DFT results

| compound | functional | valence-band offset (SrSnO3 minus CdTe) [eV] | conduction-band offset (SrSnO3 minus CdTe) [eV] |
|---|---|---|---|
| Pnma SrSnO3(001) on F-43m CdTe(110) | r2SCAN+rVV10 with HSE06 band edges | -2.51 | -0.22 |